compound; symmetry; functional; temperature coefficient of resistivity at 300 K [% per K]; ρ(77 K) [μΩ-cm]; 300 K resistivity of a 8 nm line along the most conductive of the three axes [μΩ-cm]; current-weighted MFP at 300 K [nm]; Drude scattering time τ at 300 K [fs]; κ_el at 300 K from the Wiedemann–Franz relation [W/mK]
Zr6Bi2P; P-62m; PBEsol+SOC; 0.36; 26; 110; 1.9; 6.6; 4.7
CaNiCu2; R-3m; DFT-r2SCAN; 0.36; 2.8; 32; 10; 19; 45
η-Ti3N2; -; DFT-r2SCAN; 0.46; 2.5; 49; 5.4; 15; 18
TiW7; Im-3m; DFT-r2SCAN; 0.37; 0.72; 23; 24; 26; 130
LaAl; Cmcm; DFT-r2SCAN; 0.35; 8.7; 52; 7.9; 17; 16
LuRhAl; Pnma; DFT-r2SCAN; 0.35; 7.2; 34; 5.1; 8.5; 19
ScAu2; I4/mmm; DFT-r2SCAN; 0.35; 1.9; 24; 17; 23; 73
CaPdCd; Pnma; DFT-r2SCAN; 0.35; 2.1; 22; 15; 20; 68
InTe; Fm-3m; PBEsol+SOC; 0.34; 4.1; 28; 6.4; 5.6; 39
La7Ni16; I-42m; DFT-r2SCAN; 0.35; 33; 190; 2.4; 9.2; 4.4
La5Sb3Br; P6_3/mcm; PBEsol+SOC; 0.35; 12; 39; 5.8; 15; 12
LaRhSn; P-62m; DFT-r2SCAN; 0.35; 23; 110; 2.3; 5.7; 6.3
rock-salt HfN; Fm-3m; PBEsol+SOC; 0.42; 1.5; 17; 6.0; 5.1; 64
Zr3Al4C6; R-3m; DFT-r2SCAN; 0.49; 2.3; 50; 12; 21; 20
LiSmCu2P2; P-3m1; DFT-r2SCAN; 0.37; 4.9; 130; 24; 34; 22
GaAl2C; P6_3/mmc; DFT-r2SCAN; 0.36; 3.6; 25; 9.7; 8.2; 39